Computed values

We ran optB86b-vdW on r²SCAN geometries on Ca in solid solution in cubic HfN (Fm3̄m) (chemical potentials bounded by the elemental phases or spontaneous vacancy formation, competing compounds not considered) (remark: the same calculation in r2SCAN missed its lab check) and found that its activation energy for Hf-vacancy-mediated diffusion at equilibrium under Hf-rich conditions, referenced to the most stable site is 6.42 eV and its N-rich equilibrium activation enthalpy of diffusion via V_Hf, with its most stable site as the zero of energy is 4.76 eV.